Simulation summary

## WCdLiF<sub>8</sub> (space group I-4, no. 82)
DFT-HSE06 results
computed band-gap energy: 3.20 eV

## CdLiFrTe<sub>2</sub> (space group I-4m2, no. 119)
DFT-HSE06 results
computed band-gap energy: 2.26 eV